DFT-PBE predicts that Li₅SiN₃ [C2/m] has a formation enthalpy of -0.77 eV/atom. r²SCAN+rVV10 gives Cu₂YLuTe₄ [P2/m] a formation enthalpy of -1.01 eV/atom. DFT (r2SCAN) predicts that Li2OsTaO6 [R3] has a formation enthalpy of -2.20 eV/atom. DFT-PBE predicts that potassium hexafluorochromate(IV) [Fm3̄m] has a formation enthalpy of -2.74 eV/atom. DFT (r2SCAN) gives Pt₈Mn₉B₂ [Cmmm] a formation enthalpy of -0.63 eV/atom. Measurements on Ag2Se (P212121) find a formation enthalpy of -9 kcal/mol, or -0.13 eV/atom (298 K). DFT-PBE predicts that Ag2Se [F-43m] has a formation enthalpy of 0.10 eV/atom. DFT-PBE predicts that LiVFeGe [F-43m] has a formation enthalpy of -0.30 eV/atom. DFT-PBE predicts that ordered GeTe₀.₅S₀.₅ [Pmc2₁] has a formation enthalpy of -0.13 eV/atom. r²SCAN+U predicts that Co₂Cs₂O₅ [P4̄3m] has a formation enthalpy of -1.15 eV/atom. r²SCAN+U predicts that Co₄SrO₈ [C2/m] has a formation enthalpy of -1.45 eV/atom. DFT-PBE gives Cs3CrO4F [I4/mcm] a formation enthalpy of -2.18 eV/atom. DFT-PBE predicts that KAuO2 [Cmcm] has a formation enthalpy of -0.79 eV/atom. DFT (r2SCAN) predicts that Os₃Sb₂As₄ [P2₁/c] has a formation enthalpy of -0.16 eV/atom. r²SCAN+U predicts that NiLa₂BaO₅ [Immm] has a formation enthalpy of -3.01 eV/atom. r²SCAN+rVV10 gives CuFeSe2 [R3m] a formation enthalpy of -0.30 eV/atom. DFT (r2SCAN) predicts that Nb₆Mn₃O₁₁ [P3̄m1] has a formation enthalpy of -2.37 eV/atom. DFT (r2SCAN) gives Ru₃Mn₃BAs₂ [P6̄] a formation enthalpy of -0.29 eV/atom. DFT (r2SCAN) gives SnPd₂Sr₂ [Fdd2] a formation enthalpy of -0.79 eV/atom. r²SCAN+U gives CoO2 [P-4m2] a formation enthalpy of -0.51 eV/atom. Experimentally, MgTiO3 (R-3) has a formation enthalpy of -1573 kJ/mol (geikielite, rhombohedral, 298 K). DFT-PBE predicts that ilmenite-type magnesium titanate has a formation enthalpy of -2.95 eV/atom. DFT (r2SCAN) gives VCoAs [F-43m] a formation enthalpy of -0.38 eV/atom. DFT-PBE predicts that aluminum tungstate [R32] has a formation enthalpy of -2.38 eV/atom. r²SCAN+rVV10 predicts that TlBiO2I [P4/mmm] has a formation enthalpy of -1.03 eV/atom. r²SCAN+rVV10 gives NH₄WCl₄ [C2] a formation enthalpy of -0.81 eV/atom.